Computed values

DFT (r2SCAN) run on IrPt3 [P4/mmm] (remark: doubtful) finished: average band velocity magnitude at E_F = 3.437 10⁵ m/s
HSE03 run on BaTeSe2 [P4mm], ε_biax = -1% in the (001) plane finished: average band velocity magnitude at E_F = 4.397 10⁵ m/s
r2SCAN+SOC run on La2GaSe [R-3m] (remark: doubtful) finished: average band velocity magnitude at E_F = 4.333 10⁵ m/s
BEEF-vdW run on Ag3Si [Cmmm] (remark: doubtful) finished: average band velocity magnitude at E_F = 9.163 10⁵ m/s
hybrid DFT (HSE06) run on CrB-type ZrSi (remark: doubtful) finished: average band velocity magnitude at E_F = 5.728 10⁵ m/s
DFT (r2SCAN) run on TiCuAl2 [R3m] (remark: doubtful) finished: average band velocity magnitude at E_F = 3.944 10⁵ m/s
hybrid DFT (HSE06) run on RuPt3 [P4/mmm] (remark: doubtful) finished: average band velocity magnitude at E_F = 6.124 10⁵ m/s
DFT (PBEsol) run on MgLuY [I4mm], fixed MgLaY cell finished: average band velocity magnitude at E_F = 1.994 10⁵ m/s, Drude plasma energy ħω_p averaged over directions = 2.765 eV, unscreened plasma energy in the basal plane = 2.904 eV, c-axis Drude plasma frequency = 2.464 eV, directionally averaged resistivity–mean free path product = 14.44 10⁻¹⁶ Ω m², ρ_0λ within the basal plane = 13.24 10⁻¹⁶ Ω m²
hybrid DFT (HSE06) run on TiTaNbRh [F-43m] (remark: doubtful) finished: average band velocity magnitude at E_F = 3.283 10⁵ m/s
hybrid DFT (HSE06) run on MgAg2Sn [P4/mmm] (remark: doubtful) finished: average band velocity magnitude at E_F = 12.24 10⁵ m/s
DFT (r2SCAN) run on AuCu2Zn [Pmmm] finished: average band velocity magnitude at E_F = 10.26 10⁵ m/s, Drude plasma energy ħω_p averaged over directions = 8.312 eV, directionally averaged resistivity–mean free path product = 8.334 10⁻¹⁶ Ω m²
AM05 run on CaAg2In [P4/mmm] (remark: doubtful) finished: average band velocity magnitude at E_F = 7.554 10⁵ m/s
mBEEF run on ScRhAu2 [P4/mmm] (remark: doubtful) finished: average band velocity magnitude at E_F = 4.874 10⁵ m/s
hybrid DFT (HSE06) run on Ca3Mg [Pm-3m] (remark: doubtful) finished: average band velocity magnitude at E_F = 5.034 10⁵ m/s
HSE03 run on CdCuZn2 [P4/mmm] (remark: doubtful) finished: average band velocity magnitude at E_F = 13.69 10⁵ m/s
LAK run on ScNb2Si [P4/mmm] (remark: doubtful) finished: average band velocity magnitude at E_F = 3.144 10⁵ m/s